We ran DFT (LDA) on Fe3Cu in Pm-3m and found that its density of states within about 0.2 eV of the Fermi level is 0.918 states/eV per atom, its mean Fermi velocity is 3.038 10⁵ m/s, its spin polarisation near the Fermi level is 11.21 % and its largest spin moment on one atom is 1.722 μB.